Calculated properties

When a Ga atom (bonded to 4 O; 3.22 Å from the defect) at interstitial H (charge +1; as a hydroxyl; nearest metals Zn at 2.6 Å, Zn at 2.6 Å, In at 2.8 Å, In at 2.9 Å and Ga at 3.2 Å) in amorphous InGaZnO4 of low density (5.24 g/cm³) is calculated with r2SCAN meta-GGA (remark: such values missed their lab check; a learned potential made the glass), the ⁷¹Ga quadrupole coupling constant (C_Q) is 20.8 MHz and the η_Q is 0.61.